Simulation summary

When the reaction O-H* + MoOCl4 → O-MoOCl3* + HCl at a full inhibitor layer of trimethoxy(propyl)silane (bound by Si(nPr)(OMe)3 + H* → SiC5H13O2* + CH4O; 2.8 per nm²), less one molecule per cell, on amorphous SiO2 surface bearing 4.1 OH groups per nm² (supercell area of 1.45 nm²) is calculated with r2SCAN+rVV10 (remark: one patch of a glass that a learned potential made; the slab has a lower form), the Bader charge of the reacting Mo atom at the transition state is 2.52 e and the Bader charge of the reacting Cl atom at the transition state is -0.62 e. We ran r2SCAN on an O atom (bonded to 1 In and 2 Ga; to 2 In and 2 Ga without the defect; 3.11 Å from the defect) at an O vacancy (charge +2; the missing O was bonded to 4 In; nearest metals In at 2.0 Å, In at 2.2 Å, In at 2.5 Å, Ga at 3.2 Å and In at 3.5 Å) in a-In-Ga-O (cation ratio In:Ga = 1:2) (remark: such values missed their lab check; a learned potential made the glass; includes a lasting rearrangement of the glass) and found that its quadrupole coupling C_Q of ¹⁷O is 3.67 MHz and its field-gradient asymmetry η is 0.46. When (1,3-cyclohexadiene)(methylcyclopentadienyl)iridium adsorbed on Ir(111), with a quarter layer of O in fcc hollows (2×2) (adsorbed without dissociation, 0.98/nm²) is calculated with r2SCAN+rVV10, the net Bader charge on the adsorbate is 0.37 e and the work function change on adsorption is -2.18 eV. We ran HSE06-D3(BJ) on r2SCAN+rVV10 geometries on a stack of MoSe2, WSe2 and MoSe2 (bottom to top) in AbA CaC AcA stacking (sites lettered from the bottom, anions in capitals, strained to a common lattice) (remark: not checked against measurements) and found that its electrostatic potential step (vacuum above minus below) is 45.8 mV and its out-of-plane 2D polarization (positive upward) is 0.406 pC/m. When an O atom (bonded to 2 In and 1 Zn; 2.84 Å from the defect) at an O vacancy holding one H (charge +1; as H on metal; the missing O was bonded to 1 In, 1 Ga and 2 Zn; nearest metals Ga at 1.9 Å, Zn at 2.0 Å, In at 2.3 Å, Zn at 2.6 Å and Ga at 3.5 Å) in amorphous InGaZnO4 with a low mass density of 5.53 g cm⁻³ is calculated with r2SCAN (remark: not checked against measurements; a learned potential made the glass; without the cell's charged background, about 0.2 eV higher per unit of positive charge; with the core hole its sign may differ), the initial-state O 1s binding-energy shift (relative to its element's mean in the defect-free film) is 0.35 eV and the initial-state O 1s binding-energy shift (relative to the same atom without the defect) is 0.27 eV. When the reaction Hf(NMe2)4 → C8H23HfN4* + H* (by C-H scission; Hf(NMe2)4 = tetrakis(dimethylamido)hafnium) at a full inhibitor layer of ethanol (bound by EtOH → C2H5O* + ½ H2; 5.9 per nm²), less one molecule per cell, on bare Mo(110) (1.54 nm² cell, gas at 10 Pa) is calculated with transition-state theory on rev-vdW-DF2//r2SCAN+rVV10 (remark: not checked against measurements; assumes that the H is carried off; the reference layer relaxed to a lower form; with estimated vibrations), the log10 of the net rate per site in s⁻¹, ignoring competing reactions (150 °C) is -13.8, the log10 of the net rate per site in s⁻¹, ignoring competing reactions (250 °C) is -12.4 and the log10 of the net rate per site in s⁻¹, ignoring competing reactions (350 °C) is -11.4. When the reaction Si-H* + MoO2Cl2 → Si-Cl* + MoHO2Cl at a full inhibitor layer of butylphosphonic acid (bound by BuPO3H2 + H* → PC4H10O3* + H2; 5.1 per nm²), less one molecule per cell, on dimerized Si(100)-(2×1) surface saturated with one H atom per dimer atom (1.18 nm² surface unit cell, gas-phase pressure of 10 Pa) is calculated with transition-state theory on optB88-vdW//r2SCAN+rVV10 (remark: not checked against measurements; with estimated vibrations), the Arrhenius activation energy of desorption of the gaseous product (400 °C) is 1.10 eV and the log10 of the rate constant of desorption of the gaseous product in s⁻¹ (400 °C) is 8.5. We ran r2SCAN on Al-adsorbed fcc Cu(110), 1 Al atom per simulation cell (surface cell area 108 Å²) (remark: not checked against measurements) and found that its fraction of reflected electrons that keep their in-plane wavevector is 0.62 and its fraction of electrons reflected into another band is 0.00. When the gas-phase dissociative electron attachment e⁻ + Ru(OMe)3 → Ru(OMe)2⁻ + OCH3 is calculated with B2GP-PLYP-D3(BJ)//ωB97X-D3(BJ) (remark: not checked against measurements), the thermochemical threshold energy at 0 K is 1.41 eV. When one H2 molecule in non-crystalline Si2N2O (site of lowest insertion energy in one supercell, nearest atom of the unperturbed glass 2.44 Å from its center, tightest contact H–O 2.21 Å) is calculated with r2SCAN+rVV10 (remark: not checked against measurements; a learned potential made the glass), the solution energy (from the free gas, negative if bound) is 0.00 eV and the zero-point correction to the solution energy is 0.13 eV. When a vacancy on the aluminum sublattice (V_Al) in theta-alumina (charge 0, spin 3/2, on the Al site with 4 O at a mean 1.77 Å, about C2 symmetry, nucleus: Al with 6 O at 1.85 to 2.02 Å, 1.9 Å from the atom with the most spin, mean of 4 alike) is calculated with HSE06 (remark: the ground state is unsure), the quadrupole coupling eQVzz/h of ²⁷Al is 3.44 MHz, the field-gradient asymmetry η is 0.30, the net spin on the atom (in its Voronoi cell) is -0.005 electrons, the net s spin on the atom (in its PAW sphere) is -0.003 electrons, the net p spin on the atom (in its PAW sphere) is -0.005 electrons and the net d spin on the atom (in its PAW sphere) is -0.001 electrons. We ran ωB97M-V//ωB97X-D3(BJ) on gaseous AlOF2 (name: difluorooxoaluminium) and found that its O 2p share of the orbital emptied by vertical ionization is 93 % and its root-mean-square radius of the orbital emptied by vertical ionization is 1.0 Å. We ran PBEsol ΔSCF on r2SCAN+rVV10 geometries on an N atom (in H3N2; bonded to H and N, and to 2 Ru of the surface) of the adsorbed product of the step N2H4 → NHNH2* + H* (N2H4 dissociates at a bond to H) on Ru(0001) slab with an ordered (2×2) overlayer of O adatoms in threefold hcp positions (¼ monolayer) (0.99 nm⁻² coverage) (remark: the product may have lower forms) and found that its core-level N 1s binding energy (from the Fermi level, calibrated to one measured line) is 399.52 eV. When the reaction H* + H* → H2(g) (recombinative desorption) at two neighbouring top atoms (Ga-H and Ga-H) on GaN(0001) surface with hydrogen adatoms (3/4 ML H, 1.05 nm² supercell) is calculated with rev-vdW-DF2//r2SCAN+rVV10 (remark: r2SCAN+rVV10 missed its lab check on barriers), the activation barrier is 2.41 eV and the reverse barrier (from the adsorbed products) is 0.32 eV. When a Ga atom (bonded to 4 O; to 5 O without the defect; 3.43 Å from the defect) at an O vacancy holding one H (charge -1; as H on metal; the missing O was bonded to 1 Ga and 3 Zn; nearest metals Ga at 1.7 Å, Zn at 2.0 Å, Zn at 2.5 Å, Zn at 2.6 Å and Zn at 3.3 Å) in amorphous 1:1:4 indium-gallium-zinc oxide is calculated with r2SCAN (remark: such values missed their lab check; a learned potential made the glass; it may ionize in a larger cell; metals trap two of the electrons, and in HSE06 such forms are almost never as stable as charge +1; includes a lasting rearrangement of the glass), the quadrupole coupling C_Q of ⁷¹Ga is -21.1 MHz and the field-gradient asymmetry η is 0.39. We ran r2SCAN on an SnS-type monolayer of SnS (at +4% biaxial strain, uniform polarization reversal at fixed lattice) (remark: not checked against measurements) and found that its switching barrier is 235.14 meV per 4-atom cell. When As on O's site in wurtzite ZnO (P63mc) (in its lowest form at each charge) is calculated with HSE06 (remark: not checked against measurements), the transition level above valence band (+1/0) is 1.37 eV, the pressure coefficient of the transition level's height above the valence band (+1/0) is -8 meV/GPa and the pressure coefficient of the transition level's depth below the conduction band (+1/0) is 24 meV/GPa. When an In atom (bonded to 6 O; 3.98 Å from the defect) at an O vacancy holding one H (charge +1; as H on metal; the missing O was bonded to 2 In and 2 Zn; nearest metals Zn at 2.0 Å, In at 2.2 Å, In at 2.2 Å, Zn at 2.5 Å and Zn at 3.5 Å) in amorphous 2:1:1 indium-gallium-zinc oxide is calculated with r2SCAN (remark: not checked against measurements; a learned potential made the glass; without the cell's charged background, about 0.2 eV higher per unit of positive charge; with the core hole its sign may differ), the initial-state In 1s binding-energy shift (relative to its element's mean in the defect-free film) is -0.30 eV and the initial-state In 1s binding-energy shift (relative to the same atom without the defect) is 0.12 eV. When carbon (Fd-3m) ([100] tensile test at a constant confining pressure of 4 GPa, other stresses relaxed, stress and strain measured from the hydrostatically compressed state) is calculated with r2SCAN (remark: past the first instability in r2SCAN), the strain enthalpy (at 32.5% tensile strain) is 1538.8 meV/atom, the strain enthalpy (at 35% tensile strain) is 1737.1 meV/atom, the strain enthalpy (at 37.5% tensile strain) is 1939.5 meV/atom, the strain enthalpy (at 40% tensile strain) is 2143.9 meV/atom and the strain enthalpy (at 42.5% tensile strain) is 2347.8 meV/atom. When CNH2* → NH2* + C* on Si-terminated TaSi2(10-12) is calculated with rev-vdW-DF2, the C-N distance in the transition state (breaking bond) is 2.15 Å, the magnitude of the transition state's imaginary frequency (rigid slab) is 370 cm-1, the net Bader charge on the adsorbate in the transition state is -2.26 e and the zero-point correction to the forward barrier is -0.08 eV. We ran harmonic transition-state theory on rev-vdW-DF2 on the reaction CHCHCHCHCHCH* + O* → CHCHCHCHCHC* + OH* on the Rh(111) surface (remark: this method missed its lab check on barriers) and found that its log10 of the forward rate constant in s⁻¹ (200 °C, per site at unit coverages) is 0.1, its log10 of the forward rate constant in s⁻¹ (300 °C, per site at unit coverages) is 2.4, its log10 of the forward rate constant in s⁻¹ (400 °C, per site at unit coverages) is 4.1 and its log10 of the backward rate constant in s⁻¹ (300 °C, per site at unit coverages) is 2.5. When O interstitial at the (111) intrinsic stacking fault in silver (Fm-3m) (most favorable bulk site taken as the zero of energy) is calculated with PBEsol on rescaled r2SCAN geometries (VASP) (remark: not checked against measurements), the site energy (0.0 Å from the fault's middle, beside 6 Ag) is -0.208 eV. We ran RPBE on the migration of a lattice Cu atom into a neighboring V_Cu site in CuAl (C2/m) (diffusion step of 2.63 Å between Cu sites, from 4i (closest atom Al, 2.38 Å away) to 4i (closest atom Al, 2.49 Å away), displacement -0.15, 0, -0.47 in lattice coordinates, cell setting with β = 125°) (remark: not checked against measurements) and found that its energy barrier is 0.83 eV and its energy barrier of the reverse jump is 0.69 eV. We ran HSE06 on a hydrogen–hydrogen defect pair (H_i–H_i) in ferroelectric orthorhombic hafnium oxide (most favourable atomic arrangement for each defect charge) (remark: not checked against measurements) and found that its change in formation energy at a hydrostatic volume change of -1.5% (charge -2, Fermi level at the valence band top) is 132 meV, its change in formation energy at a hydrostatic volume change of +1.5% (charge -2, Fermi level at the valence band top) is -127 meV, its change in formation energy at -2% biaxial strain in the (001) plane (charge -2, Fermi level at the valence band top) is -7 meV, its change in formation energy at +2% biaxial strain in the (001) plane (charge -2, Fermi level at the valence band top) is -126 meV, its change in formation energy at -1% strain under uniaxial stress along [100] (charge -2, Fermi level at the valence band top) is -74 meV and its change in formation energy at +1% strain under uniaxial stress along [100] (charge -2, Fermi level at the valence band top) is 62 meV.